monoclinic potassium sodium tin oxide K<sub>3</sub>NaSn<sub>2</sub>O<sub>6</sub> (space group C2/m) by DFT-r2SCAN → net magnetic moment μ 0.0 Bohr magnetons per atom
monoclinic titanium tin oxide TiSn<sub>3</sub>O<sub>8</sub> (space group P2) by r²SCAN+rVV10 → net magnetic moment μ 0.0 Bohr magnetons per atom
Zn6Sc5N9 (space group R-3m) by DFT-r2SCAN → net magnetic moment μ 0.0 Bohr magnetons per atom
trigonal zinc tantalum oxide Zn<sub>4</sub>Ta<sub>2</sub>O<sub>9</sub> (space group P-3c1) by HSEsol → net magnetic moment μ 0.0 Bohr magnetons per atom
orthorhombic tungsten rhenium silicide W<sub>3</sub>ReSi<sub>8</sub> (space group Cmmm) by DFT-r2SCAN → net magnetic moment μ 0.0 Bohr magnetons per atom
Ni8AlGe7Te8O48 (space group P312) by r²SCAN+U (remark: the magnetic order is undecided) → net magnetic moment μ 0.1 Bohr magnetons per atom
monoclinic Hf<sub>10</sub>AuC<sub>8</sub>S<sub>3</sub> (space group C2/m) by DFT-r2SCAN → net magnetic moment μ 0.0 Bohr magnetons per atom
tetragonal Cu<sub>2</sub>RuSiSe<sub>4</sub> (space group I-42m) by DFT-HSE06 (remark: the magnetic order is undecided) → net magnetic moment μ 0.0 Bohr magnetons per atom
monoclinic TaW<sub>2</sub>MoTcO<sub>15</sub> (space group P2<sub>1</sub>) by DFT-r2SCAN → net magnetic moment μ 0.0 Bohr magnetons per atom
monoclinic silver scandium telluride AgSc<sub>2</sub>Te<sub>3</sub> (space group C2/m) by DFT-r2SCAN → net magnetic moment μ 0.0 Bohr magnetons per atom
LiBiO2(OH)2 (space group Pm) by r²SCAN+rVV10 → net magnetic moment μ 0.0 Bohr magnetons per atom
monoclinic gallium protactinium selenide GaPaSe<sub>4</sub> (space group C2/m) by DFT-r2SCAN → net magnetic moment μ 0.0 Bohr magnetons per atom
CuIn4Nb5O20 (space group P-1) by DFT-r2SCAN (remark: the magnetic order is undecided) → net magnetic moment μ 0.0 Bohr magnetons per atom
tetragonal intermetallic Ti<sub>2</sub>Ru<sub>2</sub>Rh<sub>2</sub>Ga<sub>3</sub> (space group I4/mmm) by DFT-r2SCAN → net magnetic moment μ 0.0 Bohr magnetons per atom
CoZn (space group I41/amd) by DFT-r2SCAN (remark: the magnetic order is undecided) → net magnetic moment μ 0.8 Bohr magnetons per atom
monoclinic vanadium oxide V<sub>2</sub>O<sub>5</sub> (space group Cm) by r²SCAN+U+rVV10 → net magnetic moment μ 0.0 Bohr magnetons per atom